First-principles data

We ran r²SCAN on GaAl3Zn4P4O4 (space group P1) and found that its mean Al NN distance is 1.805 Å. We ran PBEsol on In2Al2S2TeSe (space group Pm) and found that its mean Al NN distance is 2.275 Å. When In2Al2NP2As (space group Pm) is calculated with r²SCAN, the mean Al NN distance is 1.898 Å and the mean In NN distance is 2.405 Å.